Calculations on Si2SnGe (P-4m2) with LDA yield a Voigt–Reuss–Hill shear modulus of 46.40 GPa, an aggregate Young's modulus Y (VRH) of 114.3 GPa, an elastic modulus C11 of 138.1 GPa, an elastic modulus C12 of 26.23 GPa and an elastic modulus C13 of 48.36 GPa.
Calculations on the tantalum vanadium nitride TaVN2 (P-6) with PET-OMat-S (machine-learned potential) yield a Voigt–Reuss–Hill shear modulus of 151.1 GPa, an aggregate Young's modulus Y (VRH) of 386.1 GPa, an elastic modulus C11 of 471.2 GPa, an elastic modulus C12 of 223.2 GPa, an elastic modulus C13 of 153.2 GPa and an elastic modulus C33 of 601.9 GPa.